Q: What does PET-OMat-S (machine-learned potential) give for Co5Ti (F-43m) (on the lattice of HfCo5)?
A: The vL (polycrystal) is 5.392 km s⁻¹, the polycrystalline transverse sound velocity is 2.859 km s⁻¹ and the Debye temperature from elastic constants is 409.1 K.

Task: estimate the PET-OMat-S (machine-learned potential) result for Y3FeSn (Pm-3m).
Answer: vL (polycrystal) 3.897 km s⁻¹, polycrystalline transverse sound velocity 2.006 km s⁻¹ and Debye temperature from elastic constants 223.9 K

Q: What does LDA give for TiFe4In (F-43m) (remark: doubtful)?
A: The vL (polycrystal) is 6.154 km s⁻¹, the polycrystalline transverse sound velocity is 3.273 km s⁻¹ and the Debye temperature from elastic constants is 471.9 K.

Task: estimate the SevenNet-0 (machine-learned potential) result for Fe2GeTi (Fm-3m) (on the lattice of HfFe2Ge).
Answer: vL (polycrystal) 4.122 km s⁻¹, polycrystalline transverse sound velocity 1.734 km s⁻¹ and Debye temperature from elastic constants 245.2 K

Q: What does PET-OMat-S (machine-learned potential) give for AsCl6Cs (F-43m)?
A: The vL (polycrystal) is 1.645 km s⁻¹, the polycrystalline transverse sound velocity is 0.768 km s⁻¹ and the Debye temperature from elastic constants is 77.32 K.

Task: estimate the PET-OMat-S (machine-learned potential) result for Mn3Ni (Pm-3n).
Answer: vL (polycrystal) 5.274 km s⁻¹, polycrystalline transverse sound velocity 3.189 km s⁻¹ and Debye temperature from elastic constants 474.2 K

Task: estimate the HSE result for AgCoCuPt (Pmm2).
Answer: vL (polycrystal) 3.946 km s⁻¹, polycrystalline transverse sound velocity 1.733 km s⁻¹ and Debye temperature from elastic constants 238.2 K

Q: What does GGA-PBEsol give for cubic antiperovskite OSiSr3 (Pm-3m)?
A: The vL (polycrystal) is 5.113 km s⁻¹, the polycrystalline transverse sound velocity is 3.164 km s⁻¹ and the Debye temperature from elastic constants is 356.4 K.